Computed values

compound & system & method & remark & result \\
\hline
bare tetragonal SrTiO3(001), TiO2-ended & ordered monolayer of the thiol C4H10S (R-SH → RS* + H*, R = butyl, H* on a surface anion) & r²SCAN+rVV10 on rev-vdW-DF2 geometries & this kind of calculation missed its lab check; at one density or more, protons moved, so the layer isn't quite the equation's product & most favorable packing density by energy per molecule (3.3 or 4.95) 3.30 molecules/nm² \\
diffusion of Mn along the Σ3 (111) symmetric tilt grain boundary with a [1-10] tilt axis in bcc Mo & - & RPBE & the same calculation in r2SCAN missed its lab check & diffusion barrier of the Mn_MoV_Mo pair along [1-10] 1.53 eV; diffusion barrier of the Mn_MoV_Mo pair along [11-2] 1.53 eV; Em of the Mn interstitial/interstitialcy along [1-10] 2.02 eV; Em of the Mn interstitial/interstitialcy along [11-2] 2.02 eV \\
dangling-bond center Ga2Al≡As• near the interface between Al2O3 and an As-terminated GaAs(001) substrate & 1.0 Å into the GaAs from interface 2, the lower As-terminated (001) face of GaAs against Al2O3, total charge 0, reaction: As-H + H′2 → As-H′ + HH′ & r²SCAN + harmonic transition-state theory & one path at one site in one model; only H's modes are counted; no tunnelling; not checked against measurements & forward H/D kinetic isotope effect at 125 °C 2.6; forward H/D kinetic isotope effect at 400 °C 2.2; reverse H/D kinetic isotope effect at 125 °C 2.7; reverse H/D kinetic isotope effect at 400 °C 2.2 \\
a-InGaO (In:Ga = 1:2) & O vacancy (charge +1) & LAK on r²SCAN geometries & not checked against measurements; a learned potential made the glass; such forms are almost never the stable ones; some sites may ionize in a larger cell & site-averaged root-mean-square width of the overall ESR hyperfine envelope from In, Ga and H nuclei (28 sites) 172.5 mT; lowest root-mean-square width of the overall ESR hyperfine envelope from In, Ga and H nuclei among 28 sites 48.5 mT; greatest overall electron spin resonance rms line width due to In, Ga and H hyperfine structure among 28 sites 646.9 mT; SD (1σ) of the rms width of the whole EPR hyperfine pattern (In, Ga and H nuclei, 28 sites) 145.4 mT \\
Si vacancy with added 3 H near the interface of HfO2/SiO2 on Si(001) & 3.0 Å below the upper SiO2/Si(001) interface (interface 1), in the Si & HSE06 & one site in one model; a nearby site is lower; a lower state of another sort isn't counted; not checked against measurements & energy of passivation with H2 molecules as the source or sink of atoms (EF midway between the Si VBM and CBM, negative if exothermic) -2.48 eV \\
boron in place of silicon close to where SiO2 meets the polar surfaces of the 4H polytype of SiC & 1.5 Å deep in 4H-SiC from interface 2, SiO2 on the (000-1) C face, 4-fold C-coordinated site & HSE06 & one site in one model; this method missed its lab check & +1/0 CTL referenced to the 4H-SiC VBM 0.71 eV; ε(+1/0) relative to the conduction band minimum of 4H-SiC, measured downward 2.42 eV; +1/0 CTL referenced to the VBM of amorphous SiO2 3.08 eV; conduction band minimum of amorphous SiO2 minus the (+1/0) charge transition level 4.39 eV; 0/-1 CTL referenced to the 4H-SiC VBM 0.97 eV; ε(0/-1) relative to the conduction band minimum of 4H-SiC, measured downward 2.17 eV \\
amorphous SiO2 film surface carrying 4.1 fluorine atoms per nm² & etch step (*O)2SiF2 + Cl2(g) → (*O)SiClF2 + *OCl (Cl2 breaking the Si-O back bond; once the site has reacted with 1 HF), 1.45 nm² cell, Si site starting with 1.56 and 1.57 Å bonds to F and 1.60 and 1.60 Å bonds to O & HSE06-D3(BJ)//r²SCAN+rVV10 & r2SCAN+rVV10 missed its lab check on barriers; a lower path may exist; one patch of a glass that a learned potential made; one site of one small amorphous model; the surface is metastable, as it has a lower form & intrinsic activation energy (relative to the adsorbed reactant) 3.60 eV; transition state energy with respect to the separated reactants 3.29 eV; backward reaction barrier 1.95 eV; overall barrier (largest rise from any state to a later one) 3.60 eV \\
amorphous In-Ga-Zn oxide (In:Ga:Zn = 1:4:1) & O atom (neighbours Ga at 1.88 Å (which has 4 O), Ga at 1.95 Å (5 O), Ga at 1.95 Å (4 O); 3.85 Å from the defect) at an O vacancy (charge 0; the missing O was bonded to 2 Ga and 1 Zn; nearest metals Ga at 1.5 Å, Ga at 1.6 Å, Zn at 2.7 Å, Ga at 3.0 Å and Ga at 3.5 Å) & r²SCAN with a full core hole & such values missed their lab check; a learned potential made the glass & shift in the O K-edge absorption threshold with respect to the same atom without the defect 0.63 eV; O K-edge absorption centroid shift relative to the same atom without the defect -0.08 eV \\